First-principles data

When Ca6Se3O2 in C2/m is calculated with HSE06 (remark: without LO-TO splitting), the highest-frequency Γ mode without LO–TO splitting is 315 cm^-1. We ran PBEsol on FePd3 in I4/mmm (remark: without LO-TO splitting) and found that its highest-frequency Γ mode without LO–TO splitting is 226 cm^-1. When LaIn$_{2}$O$_{4}$I in P4/mmm is calculated with PBEsol (remark: without LO-TO splitting), the highest-frequency Γ mode without LO–TO splitting is 503 cm^-1. When Al$_{4}$GaN$_{5}$ in Immm is calculated with SevenNet-0 (machine-learned potential) (remark: without LO-TO splitting), the highest-frequency Γ mode without LO–TO splitting is 785 cm^-1. When CaAlGeH in P3m1 is calculated with PBEsol (remark: without LO-TO splitting), the highest-frequency Γ mode without LO–TO splitting is 1231 cm^-1. When Ag$_{2}$ZnHfTe$_{4}$ in I$\bar{4}$2m is calculated with PET-MAD-S 1.6 (machine-learned potential) (remark: without LO-TO splitting), the highest-frequency Γ mode without LO–TO splitting is 180 cm^-1. We ran SOGGA on MgZrZn$_{2}$ in P4/mmm (remark: without LO-TO splitting) and found that its highest-frequency Γ mode without LO–TO splitting is 249 cm^-1. We ran r²SCAN on Sc3GaAlN5 in R3m (+3% uniaxial strain along [0001]) (remark: without LO-TO splitting) and found that its highest-frequency Γ mode without LO–TO splitting is 752 cm^-1. We ran r²SCAN on Ca$_{2}$InSbO$_{6}$ in C2/m (-1.6% biaxial strain in the (100) plane) (remark: without LO-TO splitting) and found that its highest-frequency Γ mode without LO–TO splitting is 778 cm^-1. When EuMgZnAl in F$\bar{4}$3m (at 1.5 GPa) is calculated with LDA+U (remark: without LO-TO splitting), the highest-frequency Γ mode without LO–TO splitting is 249 cm^-1. When Ba$_{2}$In$_{3}$Sn in Cm is calculated with PET-OMAD-S (machine-learned potential) (remark: doubtful: it relaxed to a cell whose proportions differ from the given one's by over 8%; without LO-TO splitting), the highest-frequency Γ mode without LO–TO splitting is 136 cm^-1. We ran HSE06 on VP$_{4}$ (vanadium tetraphosphide) in C2/c (-1.6% biaxial strain in the (100) plane) (remark: without LO-TO splitting) and found that its highest-frequency Γ mode without LO–TO splitting is 529 cm^-1. We ran rVV10 on 2H-WTe2 in P63/mmc (+1.6% biaxial strain in the (0001) plane) (remark: without LO-TO splitting) and found that its highest-frequency Γ mode without LO–TO splitting is 227 cm^-1. When Ta4Ge3Sn in R3m is calculated with r²SCAN (remark: without LO-TO splitting), the highest-frequency Γ mode without LO–TO splitting is 264 cm^-1. When CsCl-type LiTl is calculated with PBEsol (remark: without LO-TO splitting), the highest-frequency Γ mode without LO–TO splitting is 260 cm^-1. We ran PBEsol on Ta$_{5}$Mo in Cmmm (remark: without LO-TO splitting) and found that its highest-frequency Γ mode without LO–TO splitting is 203 cm^-1.